We ran CAM-B3LYP on BrCs2I3 (No. 8) and found that its isotropic shear modulus μ (Hill approximation) is 1.81 GPa, its Hill-averaged Young's modulus is 4.92 GPa, its ω_max(Γ) of the simulation cell is 183.9 cm⁻¹, its Poisson's ratio (Hill) is 0.358, its vL (polycrystal) is 1.552 km s⁻¹ and its isotropic aggregate VS is 0.730 km s⁻¹. When a CaO3Sn(10-11) slab (No. 148) (13.6 Å thick film) is calculated with HSE06 hybrid DFT, the electron affinity χ is 2.30 eV. When Sn2GeS2Se4 (C2/m) is calculated with r2SCAN+D3(BJ), the lattice constant a is 13.76 Å, the cell length b is 3.697 Å and the c-axis length is 8.824 Å. We ran HSE06 hybrid DFT on an AgBiCa(10-10) slab (No. 186) (4.2 Å thick film) and found that its electron affinity χ is 3.34 eV. We ran HSEsol on PdRb2Se2 (No. 71) and found that its bulk modulus is 32 GPa. We ran HSE06 hybrid DFT on Ag2GeO3 (No. 36) (remark: doubtful: it relaxed to a cell whose proportions differ from the given one's by over 8%) and found that its enthalpy of formation is -0.91 eV per atom. We ran HSE06 hybrid DFT on a Hf_Zr center in O8SnZr3 (No. 215) (1 out of 12) and found that its theoretical largest eigenvalue gap in the neighborhood of the Fermi level is 5.723 eV and its theoretical E_LUMO − E_HOMO is 5.723 eV. When MgHg3O2S2 (C2) is calculated with HSE06 hybrid DFT, the electron band mass is 0.11 m₀. We ran vdW-DF-cx on F16La3Na3O2Sr3 (No. 1) (close dopant pair) (remark: doubtful: it includes the strain energy of another functional's geometry) and found that its pair interaction energy E_int (negative values indicate attraction) is -2.179 eV. We ran HSE06 hybrid DFT on a Zr_Sc center in HfRh9Sc2 (No. 123) (1 out of 8) and found that its substitution energy is -0.44 eV. We ran MACE-MPA-0 (machine-learned potential) on O4SrY2 (No. 227) and found that its bulk modulus is 105 GPa. When Fe2CoNi (R3m) is calculated with HSE06 hybrid DFT (remark: doubtful: it includes the strain energy of another functional's geometry), the enthalpy of formation is -0.01 eV per atom. We ran optB88-vdW on a Sb_Pt center in sudovikovite (PtSe2) (1 out of 9) (remark: doubtful: it includes the strain energy of another functional's geometry) and found that its substitution energy is 0.52 eV. When Al3AuRu2 (No. 123) is calculated with DFT-LDA, the DOS near EF (about ±0.2 eV) is 0.241 states/eV per atom. We ran DFT (PBEsol) on an Al2Mn(010) slab (No. 70) (7.9 Å thick film) and found that its work function is 4.77 eV. When CaYSeS (R3m) is calculated with DFT (PBEsol), the DOS near EF (about ±0.4 eV) is 0.340 states/eV per atom.